monoclinic Na2Lu3(TeO3)4I3 (space group P2/c) / DFT-r2SCAN / EFG Vzz (Na) -1.29 ×10²¹ V/m² / sodium electric field gradient (EFG) asymmetry parameter 0.82 / Na NQCC (absolute value) 3.26 MHz / max. NQR freq. (Na) 1.80 MHz
orthorhombic YScCu2 (space group Amm2) / DFT-r2SCAN / imaginary part of the interband dielectric function at 0.5 eV 96 / imaginary part of the interband dielectric function at 0.75 eV 48 / imaginary part of the interband dielectric function at 1 eV 34 / imaginary part of the interband dielectric function at 1.25 eV 32 / imaginary part of the interband dielectric function at 1.5 eV 22 / imaginary part of the interband dielectric function at 2 eV 10
hexagonal YCuAl (space group P-62m) / DFT-r2SCAN / avg. Bader vol. (Y) 16.0 Å^3 / avg. Bader vol. (Cu) 23.9 Å^3 / avg. Bader vol. (Al) 17.2 Å^3
Cu3Ag2Al2 (space group C2/m) / DFT-r2SCAN / shortest Cu–Cu bond length 2.45 Å / Cu–Al nearest-neighbor distance 2.54 Å / Cu–Ag nearest-neighbor distance 2.68 Å
tetragonal Ni5SiBi (space group P4/mmm) / DFT-r2SCAN / nickel 3d occupation number per atom 8.9 / centroid of the occupied Ni 3d PDOS (EF = 0) -2.03 eV / silicon 3p occupation number per atom 3.2 / centroid of the occupied Si 3p PDOS (EF = 0) -4.47 eV / bismuth 6s occupation number per atom 1.7 / centroid of the occupied Bi 6s PDOS (EF = 0) -12.43 eV
tetragonal Mg2PdSn2 (space group I41/amd) / DFT-r2SCAN / absorption cross section per unit volume of a small sphere in water from 400 to 700 nm 9.3 μm²/μm³ / absorption cross section per unit volume of a small sphere in water from 700 to 1350 nm 4.5 μm²/μm³
orthorhombic HfV4B2 (space group Cmmm) / DFT-r2SCAN / shortest B–B bond length 1.77 Å / V–B nearest-neighbor distance 2.32 Å / Hf–B nearest-neighbor distance 2.57 Å
hexagonal Zn2WMoN4 (space group P-6m2) / DFT-r2SCAN / Mo–N nearest-neighbor distance 2.12 Å / W–N nearest-neighbor distance 2.12 Å / Zn–N nearest-neighbor distance 2.17 Å
Pd3GeBi2 (space group Cmc21) / DFT-r2SCAN / plasma frequency 3.46 eV / Fermi velocity vF (rms) 5.51 ×10⁵ m/s / resistivity–mean free path product (ρλ) 25.0 ×10⁻¹⁶ Ω m² / minimum unscreened plasma frequency 2.68 eV / Drude plasma energy (maximum over directions) 3.84 eV / resistivity × MFP along the best axis 21.5 ×10⁻¹⁶ Ω m²
cubic CsFe(CN)3 (space group Fm-3m) / DFT-r2SCAN / formation energy relative to the convex hull 0.0 meV per atom / cohesion energy 5.54 eV/atom / theoretical density 3.57 g/cm^3
rhombohedral Mg2PdCu2 (space group R-3m) / DFT-r2SCAN / shear modulus 35.8 GPa / Young modulus 95.3 GPa / Poisson's ratio ν 0.33 / theoretical density 6.38 g/cm^3 / incompressibility K 92.4 GPa / universal anisotropy index (5G_V/GR + KV/KR − 6) 3.9
Ga2UBr6 (space group P21/c) / DFT-HSE06 / calculated energy gap 2.62 eV
orthorhombic BaEuAl4O8 (space group Imm2) / DFT-r2SCAN / me* along b 0.46 m0 / electron effective mass along c 0.47 m0 / electron effective mass along the a axis 0.51 m0
orthorhombic Gd3Zn11 (space group Immm) / DFT-r2SCAN / magnetization M 1.62 Bohr magnetons per atom
tetragonal sodium aluminate (space group P41212) / DFT-r2SCAN / CBM effective mass 0.45 m0
monoclinic Ca3AuZn (space group C2/m) / DFT-r2SCAN / ρλ figure of merit along the worst transport axis 21.8 ×10⁻¹⁶ Ω m²
cubic KPu3Cl8 (space group Pm-3m) / r²SCAN+rVV10 / Pu–Cl nearest-neighbor distance 2.95 Å / K–Cl nearest-neighbor distance 3.05 Å
orthorhombic HgSb2 (space group Cmcm) / r²SCAN+rVV10 / CIE L* 89 / CIELAB a* -2 / CIELAB b* -1 / C* 2
hexagonal LiEu4(CN2)3I3 (space group P63/mmc) / DFT-r2SCAN / EFG Vzz (N) 1.50 ×10²¹ V/m² / nitrogen electric field gradient (EFG) asymmetry parameter 0.28 / N NQCC (absolute value) 0.741 MHz / max. NQR freq. (N) 0.607 MHz / EFG Vzz (I) -1.15 ×10²¹ V/m² / iodine electric field gradient (EFG) asymmetry parameter 0.21
tetragonal NiPaIrO6 (space group P42nm) / r²SCAN+U / spacing between the uppermost valence band and the next one of like spin 0.00 eV
cubic Ta2VW (space group Fm-3m) / DFT-r2SCAN / mean Bader charge on tantalum atoms 0.39 e / mean Bader charge on vanadium atoms 0.55 e / mean Bader charge on tungsten atoms -1.33 e
NiAu5In4 (space group C2/m) / DFT-r2SCAN / imaginary part of the interband dielectric function at 3 eV 11 / imaginary part of the interband dielectric function at 5 eV 4.3
SrY2PdO6 (space group P21/c) / r²SCAN shifted to the HSE06 gap / static index of refraction (electronic only) 2.16 / electronic contribution to the dielectric constant 4.68 / real refractive index (589 nm) 2.25 / static electronic birefringence 0.013 / birefringence value (Δn) at λ = 589 nm 0.014 / Abbe coefficient 17
monoclinic C3H4FeO5 (space group Pc) / r²SCAN+U+rVV10 / effective mass of electrons in the layer plane 9.5 m0 / n-type DOS effective mass 11 m0 / Nc at 300 K 9.6e+20 per cm³ / separation between the lowest conduction band and the next one of the same spin 0.01 eV / effective mass of holes within the layers 39 m0 / valence band DOS mass 21 m0
ZrCrRuAl (space group F-43m), 99Ru Mössbauer spectrum / DFT-r2SCAN / chemical isomer shift of Ru relative to ruthenium metal -0.27 mm/s / e²qQ for Ru 0.00 mm/s
CsSrAsS4 (space group P21/m) / r²SCAN+rVV10 / mean Bader charge on cesium atoms 0.84 e / mean Bader charge on strontium atoms 1.57 e / mean Bader charge on arsenic atoms 1.19 e / mean Bader charge on sulfur atoms -0.90 e
Ca3Rh2Ga4 (space group C2/m) / DFT-r2SCAN / elastic tensor component C11 78.8 GPa / elastic tensor component C12 46.6 GPa / elastic tensor component C13 39.3 GPa / elastic tensor component C22 133 GPa / elastic tensor component C23 39.2 GPa / elastic tensor component C33 116 GPa
orthorhombic SrVOF5 (space group Pbcm) / DFT-r2SCAN (remark: elastically unstable) / elastic tensor component C44 25.2 GPa / elastic tensor component C55 -15.4 GPa / elastic tensor component C66 6.2 GPa
tetragonal LaAuAsF (space group P4/nmm) / DFT-r2SCAN / calculated band gap with SOC 0.00 eV
C2H4NaO6P (space group P2/c) / DFT-HSE06 / calculated energy gap 6.96 eV
tetragonal Sr2Cu4Sb3As (space group P-4m2) / DFT-r2SCAN / real relative permittivity (n² − k²) at 633 nm 6.5 / optical dielectric constant (imaginary part, 633 nm) 4.9
Ac2BiN (space group P4/nmm) / r²SCAN+rVV10 / N NQCC (absolute value) 0.712 MHz / max. NQR freq. (N) 0.534 MHz